According to DFT-PBE, Zn substituting for Al (ZnAl) (site 3 of 6) in Al$_{2}$PAs (P3m1, No. 156) (1 in every 24 substituted) (remark: doubtful: the moment doesn't fit the electron count, so bands are partly filled on this k-mesh) has a net spin moment of the cell of 0.556 μB and a largest spin moment on one atom of 0.051 μB.
At the DFT-PBE level, a neutral C vacancy (VC) (next to 4 Ta and 2 Zr) in ZrTa$_{4}$C$_{5}$ (I4/m, No. 87) (30-atom cell, chemical potentials of the pure elements) (remark: doubtful: it includes the strain energy of another functional's geometry) shows a formation energy of 0.6 eV.
According to r²SCAN+D3(BJ), a neutral S-on-Cu antisite in Cu2SO4 (Fddd) (28-atom cell) has a mean outward shift of the defect site's first shell of neighbours of 0.158 Å and a largest shift of a host atom of 1.106 Å.
According to DFT-PBE, BiSi2TaO8 (I-4m2) has a volume of 12 Å³ per atom.
According to HSE06@PBE, MoS2 (Cm) has a theoretical band gap of 1.3 eV.
At the DFT-PBE level, the MgAg(10$\bar{1}$0) surface (R$\bar{3}$m, No. 166) (4.3-Å-thick slab) (remark: doubtful) shows a density of states within about 0.2 eV of the Fermi level of 0.439 states/eV per atom.
According to DFT-PBE, the B1 InN(001) surface (20.9-Å-thick slab) (remark: doubtful: it includes the strain energy of another functional's geometry) has a surface energy of 0.7 J/m².
At the DFT-PBEsol level, the Ni$_{2}$B(101) surface (I4/mcm, No. 140) (4.8-Å-thick slab) shows a work function of 5.1 eV.
According to DFT-PBE, antifluorite Li$_{2}$S (Fm$\bar{3}$m, No. 225) has a highest zone-centre vibration of the computed cell of 498.5 cm⁻¹.
At the DFT-PBEsol level, the fluorite EuF$_{2}$(111) surface (10.0-Å-thick slab) (remark: doubtful) shows a density of states within about 0.2 eV of the Fermi level of 0.377 states/eV per atom and a spin polarisation near the Fermi level of 87.99 %.
According to DFT-PBE, a neutral Ta vacancy (VTa) (11-fold site) in Ta$_{5}$Si$_{3}$ (Fmmm, No. 69) (32 atoms per supercell) has a mean outward shift of the defect site's first shell of neighbours of -0.041 Å and a largest shift of a host atom of 0.234 Å.
According to DFT-PBE, a neutral N vacancy (VN) (next to 3 Al and 1 Sc) in ScAl$_{3}$N$_{4}$ (Pmm2, No. 25) (32-atom cell, chemical potentials of the pure elements) has a formation energy of 4.6 eV.
According to PBE+D3(BJ), a sheet of Bi2Te3-type In2Te3 (R-3m) (3 layers) has a work function of 5.2 eV.
At the DFT-PBE level, CdHgZnS$_{3}$ (P3m1, No. 156) shows an elastic constant C13 of 38.28 GPa, an elastic constant C33 of 102.3 GPa and an elastic constant C44 of 17.40 GPa.
When the (111) surface of Fe (Im-3m) is measured, the work function is 4.3 eV (single crystal, (111) face). At the DFT-PBEsol level, the (111) surface of bcc Fe (Im-3m) (4.9 Å film) shows a work function of 4.0 eV.
According to rev-vdW-DF2, RbCdBr$_{3}$ (Pm$\bar{3}$m, No. 221) (remark: doubtful) has a hole mass (harmonic mean over directions) of 1.195 m_e.
At the DFT-PBEsol level, the CuZnS$_{4}$(001) surface (P2$_{1}$/c, No. 14) (8.9-Å-thick slab) (remark: doubtful: it includes the strain energy of another functional's geometry) shows a surface energy of 0.5 J/m².
At the DFT-PBE level, the RuFe(110) surface (Pm$\bar{3}$m, No. 221) (4.2-Å-thick slab) shows a density of states within about 0.2 eV of the Fermi level of 1.456 states/eV per atom, a spin polarisation near the Fermi level of 7.68 % and a largest spin moment on one atom of 2.787 μB.
At the DFT (r2SCAN) level, Zr2CN (R-3m) (remark: doubtful: it includes the strain energy of another functional's geometry) shows a formation energy of -1.6 eV per atom.
At the DFT (r2SCAN) level, Ta substituting for Nb (TaNb) in WC-type NbN (P$\bar{6}$m2, No. 187) (1 in every 18 substituted) shows a lattice constant a of 2.952 Å, a lattice constant c of 2.877 Å, a mean distance from the doped site to its 6 nearest neighbours of 2.216 Å and a change in volume per atom of -0.032 %.
At the PET-OMat-S (machine-learned potential) level, GeSiCSn (P3m1) shows a formation energy of 0.4 eV per atom.
At the PET-OMAD-S (machine-learned potential) level, HfZr$_{3}$Si$_{3}$Ge (Pm, No. 6) shows a shear modulus (Hill average) of 84.12 GPa, a Young's modulus (Hill average) of 208.7 GPa, a highest zone-centre vibration of the computed cell of 387.9 cm⁻¹, a Poisson's ratio (Hill average) of 0.240, a longitudinal speed of sound in a polycrystal of 5.819 km/s and a transverse speed of sound in a polycrystal of 3.403 km/s.
At the DFT-PBE level, Al substituting for Ge (Al$_\text{Ge}$) in VGe$_{3}$ (Pm$\bar{3}$n, No. 223) (1 in every 24 substituted) shows a lattice constant a of 5.087 Å, a mean distance from the doped site to its 14 nearest neighbours of 2.938 Å and a change in volume per atom of -0.402 %.
Experiment gives InSb (F-43m) a formation enthalpy of -7.44 kcal/mol (298 K). According to DFT-PBE, zinc-blende InSb has a formation energy of -0.1 eV per atom.